First-principles data

1. AlOCl (space group Pmmn), sheet, 2 layers: r²SCAN+D4 electron affinity χ 1.3 eV
2. (010)-oriented Al1 B8 Ga1 Lu2 surface (space group Amm2), 4.6-Å-thick slab: r2SCAN γ_surf 2.7 J/m²
3. (0001)-oriented As2 Cd2 Sr1 surface (space group P-3m1), 7.3-Å-thick slab: HSEsol electron affinity χ 3.6 eV
4. Ge1 Ni1 Pd1 Si1 (space group Pmm2): PBE DOS near EF (about ±0.2 eV) 0.298 states/eV per atom, mean carrier speed at the Fermi energy 6.248 10⁵ m/s
5. Bi1 Mg3 Sb1 (space group P3m1), Li_Mg (next to 3 Bi and 3 Sb), doped at 1 in 18, biaxially strained by -0.8% in the (0001) plane: PBEsol ΔE_sub -0.1 eV
6. As1 Ba1 P1 Pd2 (space group P4/mmm): PBE (remark: doubtful: it includes the strain energy of another functional's geometry) E_form -0.8 eV atom⁻¹
7. Ag1 As2 Cu1 S2 (space group Pmn21): PBE lattice parameter a 3.893 Å, lattice constant b 11.88 Å, unit cell dimension c 5.706 Å, crystallographic density Dx 4.848 g/cc, average nearest-neighbor distance 2.329 Å, shortest interatomic contact 2.255 Å
8. Al2 P1 Sb1 (space group P-4m2), Si_Sb, substitution level 1/8: r²SCAN+SOC (remark: doubtful: it includes the strain energy of another functional's geometry) ΔE_sub 1.3 eV
9. (001)-oriented rock-salt ScN surface, 18.0-Å-thick slab: LDA (VWN) (remark: doubtful: it includes the strain energy of another functional's geometry) γ_surf 1.5 J/m²
10. Zr2CAl MAX phase (space group P63/mmc), (10-10) surface, 8.5 Å film: r2SCAN DOS near EF (about ±0.2 eV) 0.560 states/eV per atom
11. Ge1 Sb2 Se1 Te3 (space group R3m), neutral Li_i, 28-atom cell, chemical potentials of the pure elements: PET-OMat-S (machine-learned potential) (remark: doubtful: it includes the strain energy of another functional's geometry) defect formation energy -0.9 eV
12. Cd5 Se1 Te4 (space group R3m), Sb_Te (site 4 of 4), doped with 8.33% antimony: LDA (remark: doubtful: the moment doesn't fit the electron count, so bands are partly filled on this k-mesh) total spin moment per cell 0.549 Bohr magnetons, highest spin magnetic moment among all atomic sites 0.183 Bohr magnetons